Crystal & System & Method & Remark & Defect magnetic moment μ in the q = +3 state [Bohr magnetons] \\
\hline
α-alumina & H–H defect pair (H(i)–H(i)) & HSE06 & a lower state of H_i–H_i(+3) may be missing & 1 \\